ScAlN2 in P-3m1
functional: r2SCAN0
calculated direct gap Eg,dir: 3.559 eV